dicopper selenide (space group P-3m1) by HSE06 (remark: doubtful) -> average Fermi velocity 5.047 10⁵ m/s
Sr₂Pd₃ZnGe₄ (space group P-4m2) by WC -> density of states within about 0.2 eV of the Fermi energy 0.450 states/eV per atom
LaC2 (space group Fm-3m), on the lattice of LaN2 by rSCAN -> density of states within about 0.2 eV of the Fermi energy 0.834 states/eV per atom, average Fermi velocity 5.432 10⁵ m/s
GaAl₃P₂Sb₂ (space group Amm2) by optB88-vdW -> m_h* (harmonic average over directions) 0.191 mₑ
Ca₂Si₃O₈ (space group C2/m), under biaxial strain of +1% in the (001) plane by PBEsol -> median energy of optical excitations 11.67 eV, E(ε) − E(0) 1.305 meV per atom, mean in-plane stress σ_∥ (positive = tensile) 2.276 GPa
TiNBr (space group R-3m), +1.5% biaxial strain in the (0001) plane, other dimensions held by r2SCAN+D3(BJ) -> average distance from each atom to its closest neighbor 2.240 angstrom, d_min(Br–first shell) 2.760 angstrom, longest Br bond length in the first coordination shell 3.024 angstrom
NbCo₄Al₅ (space group P4/mmm) by PET-OMat-S (machine-learned potential) -> C44 130.0 GPa, ν (Hill average) 0.251, speed of sound (longitudinal, polycrystalline) 7.014 km/s, isotropic aggregate V_S 4.044 km/s, Debye temperature from elastic constants 574.1 K
BaCoBi₂ (space group Cmcm), FM spin arrangement by r2SCAN -> atomic volume 29.4 Å³/atom